Computed values

At the LDA level, orthorhombic SnNi2Ta2 (No. 65) shows an E_f of -0.20 eV/atom.
According to r²SCAN+D3(BJ), hexagonal LiLuO2 (No. 194) has a volume per atom of 14.0 Å³ per atom.
According to HSE06, tetragonal Al3Rh2Mn (No. 123) has a K0 of 143 GPa.
At the r2SCAN level, monoclinic ordered Mg0.25Cd0.75Se0.25S0.25Te0.5 (No. 6) shows a volume per atom of 30.4 Å³ per atom.
At the PBEsol level, trigonal LiRbTeI6 (No. 149) shows a conduction-band effective mass of 1.92 m_e.
At the r²SCAN+rVV10+SOC level, monoclinic Pb3MgS4 (No. 12) shows a volume per atom of 24.1 Å³ per atom.
When SiC (P63mc) is measured, the bulk modulus is 220 GPa (4H, 300 K). According to r2SCAN, 4H-SiC (P63mc) has a K0 of 228 GPa.
According to HSE06, T′-phase CuLa2O4 (+3% isotropic strain within the (110) plane) has a N(E) within ~0.2 eV of EF of 0.085 states/eV per atom, a strain energy of 22.55 meV atom⁻¹ and an avg. in-plane stress (+ = tension) of 8.024 GPa.